According to Boltzmann equation in the hybrid HSE06, Sr6CdZr(BO3)6 (space group R-3) (temperature: 300) has a mean lattice thermal conductivity at 300 K by the Boltzmann equation in HSE06 of 1.05 W/(m K), a lattice thermal conductivity in its worst direction at 300 K by the Boltzmann equation in HSE06 of 0.98 W/(m K), a ratio of the best direction's lattice thermal conductivity to the worst's at 300 K by the Boltzmann equation in HSE06 of 1.21, a mean width of the phonons, as a share of their frequency, at 300 K by the Boltzmann equation in HSE06 of 6.05 % and a share of the lattice thermal conductivity that is tunnelling between modes at 300 K by the Boltzmann equation in HSE06 of 48.13 %.
According to Boltzmann equation in the hybrid HSE06, wurtzite-stannite Cu₂HgS₄Si (temperature: 300) has a mean lattice thermal conductivity at 300 K by the Boltzmann equation in HSE06 of 1.81 W/(m K), a mean width of the phonons, as a share of their frequency, at 300 K by the Boltzmann equation in HSE06 of 4.43 % and a share of the lattice thermal conductivity that is tunnelling between modes at 300 K by the Boltzmann equation in HSE06 of 7.87 %.
According to Boltzmann equation in the hybrid HSE06, tetragonal Ag₂AlGaS₄ (space group I4̄, No. 82) (temperature: 300) has a mean lattice thermal conductivity at 300 K by the Boltzmann equation in HSE06 of 1.30 W/(m K), a lattice thermal conductivity in its worst direction at 300 K by the Boltzmann equation in HSE06 of 1.15 W/(m K), a ratio of the best direction's lattice thermal conductivity to the worst's at 300 K by the Boltzmann equation in HSE06 of 1.19, a mean width of the phonons, as a share of their frequency, at 300 K by the Boltzmann equation in HSE06 of 3.57 % and a share of the lattice thermal conductivity that is tunnelling between modes at 300 K by the Boltzmann equation in HSE06 of 9.16 %.
According to Boltzmann equation in the hybrid HSE06, monoclinic Mg₅S₄Se (space group C2/m, No. 12) (temperature: 300, grain: 20) has a mean lattice thermal conductivity at 300 K by the Boltzmann equation in HSE06 of 5.36 W/(m K), a lattice thermal conductivity in its worst direction at 300 K by the Boltzmann equation in HSE06 of 4.01 W/(m K), a ratio of the best direction's lattice thermal conductivity to the worst's at 300 K by the Boltzmann equation in HSE06 of 1.68, a mean width of the phonons, as a share of their frequency, at 300 K by the Boltzmann equation in HSE06 of 2.00 %, a share of the lattice thermal conductivity that is tunnelling between modes at 300 K by the Boltzmann equation in HSE06 of 9.08 % and a mean lattice thermal conductivity in HSE06 at 300 K in grains of 20 nm of 2.68 W/(m K).